(112̄0) SrPtAl₂ surface (#166), 10.8 Å film by LDA (remark: doubtful: it includes the strain energy of another functional's geometry) => surface energy σ 1.38 J m-2
(100) YTi₂Co₂ surface (#139), 12.3 Å film by HISS (remark: doubtful: it includes the strain energy of another functional's geometry) => surface energy σ 1.84 J m-2
(111) L12 VPd₃ surface, 4.4 Å film by r2SCAN+rVV10 => surface energy σ 1.89 J m-2
(001) BaMgS₂ surface (#59), 9.4 Å film by HSE06 => surface energy σ 0.38 J m-2
Ga2AlBAs4 (Cm), (010) surface, 7.7 Å film by HISS (remark: doubtful: it includes the strain energy of another functional's geometry) => surface energy σ 0.72 J m-2
Ta3Mo4 (R-3m), (0001) surface, 13.0 Å film by PBEsol => surface energy σ 3.75 J m-2
AlB2PAs2 (Imm2), (100) surface, 8.8 Å film by WC (remark: doubtful: it includes the strain energy of another functional's geometry) => surface energy σ 1.11 J m-2
(100) Nb₆MoCr surface (#139), 11.3 Å film by PBEsol => surface energy σ 2.53 J m-2
(112̄0) Ti₄GaGeN₂ surface (#187), 7.5 Å film by LDA (remark: doubtful: it includes the strain energy of another functional's geometry) => surface energy σ 2.41 J m-2
Ca5Ga (P4/mmm), (110) surface, 10.6 Å film by vdW-DF3-opt2 (remark: doubtful: it includes the strain energy of another functional's geometry) => surface energy σ 0.59 J m-2
(100) MgPt₅Ag₂ surface (#139), 3.9 Å film by PET-MAD-S 1.6 (machine-learned potential) => surface energy σ 1.67 J m-2
(112̄0) trigonal K₂SiH₆ surface, 7.9 Å film by HSE06 => surface energy σ 0.40 J m-2
(010) LiC₂HO₂ surface (#2), 14.1 Å film by PBEsol => surface energy σ 0.29 J m-2
chalcopyrite CuGaTe2 (I-42d), (110) surface, 6.4 Å film by PET-OMAD-S (machine-learned potential) => surface energy σ 0.33 J m-2
AgBi2O3F (P21/m), (010) surface, 8.9 Å film by optPBE-vdW (remark: doubtful: it includes the strain energy of another functional's geometry) => surface energy σ 0.56 J m-2
(100) WPd₃ surface (#59), 4.5 Å film by MS-PBEl (remark: doubtful: it includes the strain energy of another functional's geometry) => surface energy σ 1.85 J m-2
(110) CoNi₂Cu surface (#123), 7.0 Å film by PET-OMat-S (machine-learned potential) => surface energy σ 2.29 J m-2
(100) UCu₂Si₂ surface (#139), 3.9 Å film by HSE06 (remark: doubtful: it includes the strain energy of another functional's geometry) => surface energy σ 1.74 J m-2
(112̄0) Pt₃NiAl₅ surface (#156), 4.1 Å film by PBEsol => surface energy σ 1.49 J m-2
GaAlNSb (Cc), (010) surface, 3.7 Å film by PBEsol => surface energy σ 0.37 J m-2
CdAs2 (P41212), (001) surface, 20.6 Å film by HSE06 => surface energy σ 0.30 J m-2
(101̄0) V₃W₃Ge₂ surface (#155), 3.9 Å film by vdW-DF3-opt2 (remark: doubtful: it includes the strain energy of another functional's geometry) => surface energy σ 2.67 J m-2
TiFe2Si (Fm-3m), (110) surface, 6.0 Å film by LDA (remark: doubtful: it includes the strain energy of another functional's geometry) => surface energy σ 3.07 J m-2
(100) TiTa₂Si₂ surface (#127), 6.6 Å film by HSE06 (remark: doubtful: it includes the strain energy of another functional's geometry) => surface energy σ 3.15 J m-2